DFT results

Q: What does harmonic transition-state theory on rev-vdW-DF2 give for the reaction Ru(CH2CHCHCH2)(PhEt)* → Ru(CH2CHCHCH)(PhEt)* + H* on Ru(10-15) precovered with 5.9 CO per nm² (1.69 nm² cell, PhEt: ethylbenzene) (remark: this method missed its lab check on clean surfaces' barriers; any barrier to entering the layer is left out; may be too fast, as any rise to the separated fragments isn't counted)?
A: The log10 of the probability of reaction per impinging gas molecule at 300 °C, provided the layer does not block it is 0.0.

Q: What does harmonic transition-state theory on r2SCAN+rVV10//rev-vdW-DF2 give for the reaction Ir(CH2CHCHCH2)(Cp)* → Ir(cyclo[CCHCHCHCH])(CH2CHCHCH2)* + H* on Ir(111) precovered with 1.9 (Cp) per nm² (lateral cell area: 1.61 nm²) (remark: the same calculation in rev-vdW-DF2 missed its lab check on clean surfaces' barriers; the layer has a lower arrangement that the search missed; any barrier to entering the layer is left out; may be too fast, as any rise to the separated fragments isn't counted)?
A: The log10 of the probability of reaction per impinging gas molecule at 300 °C, provided the layer does not block it is 0.0.

Q: What does harmonic transition-state theory on r2SCAN+rVV10//rev-vdW-DF2 give for the reaction CO* → C* + O* on Si-terminated tetragonal WSi2(112) precovered with 9.6 CO per nm² (lateral cell area: 1.24 nm²) (remark: the same calculation in rev-vdW-DF2 missed its lab check on clean surfaces' barriers; the layer has a lower arrangement that the search missed; the surface itself rearranges; the search may have missed a lower arrangement of the layer; may include a further rebuilding of the surface; the layer is metastable)?
A: The log10 of the probability of reaction per impinging gas molecule at 300 °C, provided the layer does not block it is -7.0.

Task: estimate the harmonic transition-state theory on rev-vdW-DF2 result for N2H4* dissociating into NH2NH* and H* on Mo (110) precovered with 1.1 methylbenzene per square nanometre (lateral cell area: 1.75 nm²) (remark: this method missed its lab check on clean surfaces' barriers; any barrier to entering the layer is left out).
Answer: log10 of the probability of reaction per impinging gas molecule at 300 °C, provided the layer does not block it 0.0

Q: What does harmonic transition-state theory on rev-vdW-DF2 give for the reaction Rh(cod)(Cp)* → Rh(cyclo[CCHCHCHCH])(cod)* + H* on Rh(211) precovered with 11.2 H per nm² (1.78 nm² cell, cod: 1,5-cyclooctadiene) (remark: this method missed its lab check on clean surfaces' barriers; may be too fast, as any rise to the separated fragments isn't counted)?
A: The log10 of the probability of reaction per impinging gas molecule at 300 °C, provided the layer does not block it is 0.0.

Task: estimate the harmonic transition-state theory on r2SCAN+rVV10//rev-vdW-DF2 result for the reaction SiH2I2* → SiH2I* + I* on Si-terminated TaSi2(10-12) precovered with 6.5 I per nm² (1.53 nm² cell) (remark: the same calculation in rev-vdW-DF2 missed its lab check on clean surfaces' barriers; the barrier may be far too high, as the path may not begin at the reactant's lowest pose; the layer rearranges into a higher form than its reference, and a lower one may exist; the search may have missed a lower arrangement of the layer; any barrier to entering the layer is left out).
Answer: log10 of the probability of reaction per impinging gas molecule at 300 °C, provided the layer does not block it -23.0

Q: What does harmonic transition-state theory on RPBE//rev-vdW-DF2 give for the reaction Si3H8* → SiH3SiH2* + SiH3* on Si-terminated tetragonal MoSi2(112) precovered with 5.6 I per nm² (lateral cell area: 1.24 nm²) (remark: the barrier may be far too high, as the path may not begin at the reactant's lowest pose; the surface itself rearranges; the layer rearranges into a higher form than its reference, and a lower one may exist; the search may have missed a lower arrangement of the layer; only an estimate, as no saddle converged)?
A: The log10 of the probability of reaction per impinging gas molecule at 300 °C, provided the layer does not block it is -44.3.

Task: estimate the harmonic transition-state theory on r2SCAN+rVV10//rev-vdW-DF2 result for the reaction AlH(CH3)2* → Al(CH3)2* + H* on Al/Ni-terminated NiAl(110) precovered with 7.5 CH3 per nm² (0.94 nm² cell) (remark: the same calculation in rev-vdW-DF2 missed its lab check on clean surfaces' barriers; the layer has a lower arrangement that the search missed; counts from the reactant's rearranged layer; the top may be too high, as its layer is in a higher form than the reactant's).
Answer: log10 of the probability of reaction per impinging gas molecule at 300 °C, provided the layer does not block it 0.0

Task: estimate the harmonic transition-state theory on rev-vdW-DF2 result for SiH2I2* dissociation to SiH2I* + I* on the (10-12) face of Si-terminated NbSi2 carrying 7.8 CH3 per nm² (lateral cell area: 1.53 nm²) (remark: this method missed its lab check on clean surfaces' barriers; the saddle has no imaginary mode on a rigid slab; the surface itself rearranges; the layer rearranges into a higher form than its reference, and a lower one may exist; may include a further rebuilding of the surface; any barrier to entering the layer is left out; an earlier saddle may be higher).
Answer: log10 of the probability of reaction per impinging gas molecule at 300 °C, provided the layer does not block it -9.9

Task: estimate the harmonic transition-state theory on optB88-vdW//rev-vdW-DF2 result for the reaction AlH3(N(CH3)3)* → AlH3* + N(CH3)3* on Al-terminated γ-TiAl(110) precovered with 6.6 I per nm² (lateral cell area: 1.37 nm²) (remark: the same calculation in rev-vdW-DF2 missed its lab check on clean surfaces' barriers; the surface itself rearranges; the layer rearranges into a higher form than its reference, and a lower one may exist; may include a further rebuilding of the surface; any barrier to entering the layer is left out; no saddle, and the path may rise further; may be too fast, as any rise to the separated fragments isn't counted).
Answer: log10 of the probability of reaction per impinging gas molecule at 300 °C, provided the layer does not block it -6.4

Task: estimate the harmonic transition-state theory on r2SCAN+rVV10//rev-vdW-DF2 result for the reaction Ni(tmeda)Cl2* → Ni(tmeda)Cl* + Cl* on Ni/Si-terminated NiSi(111) precovered with 3.9 I per nm² (1.54 nm² cell, tmeda: tetramethylethylenediamine) (remark: the same calculation in rev-vdW-DF2 missed its lab check on clean surfaces' barriers; any barrier to entering the layer is left out; may be too fast, as any rise to the separated fragments isn't counted; may be bound too weakly, as this method favours another spin).
Answer: log10 of the probability of reaction per impinging gas molecule at 300 °C, provided the layer does not block it 0.0